Simulation summary

According to RPBE ΔSCF on r2SCAN+rVV10 geometries, a surface Mo atom (bonded to 10 Mo, and to O of the adsorbate; 0.1 Å above the adsorbate-free surface's top heavy atom; one of 2 alike) beside intact adsorbed acetylacetone (enol) on bare Mo(110) surface (adsorption density 0.89 nm⁻²) (remark: its lab check passed, but had no case like this) has a Mo 3d5/2 binding energy (referenced to the Fermi level, calibrated to one measured line) of 227.88 eV and a ΔBE(Mo 3d5/2) vs. the substrate peak of -0.02 eV.